PBEsol+D3(BJ) predicts that the (100) surface of Rb2GeClBr3 in Immm (5.2 Å film) has a valence band maximum below the vacuum level of 4.78 eV.